Formula	Space group	System	Functional	Formation energy from the elements [eV/atom]
trigonal Bi3Ag3NiSc	#156	NM calculation	r2SCAN+rVV10	-0.15
Mn3ZrS5	C2/m	-	r2SCAN+rVV10	-1.32